DFT results

Task: estimate the r2SCAN result for ilmenite-type MgTiO3.
Answer: mean lattice thermal conductivity with one isotope of each element at 600 K by the Boltzmann equation in r2SCAN 5.91 W/(m K) and share of the heat-carrying phonons' scattering that is by four-phonon collisions at 600 K by the Boltzmann equation in r2SCAN 9 %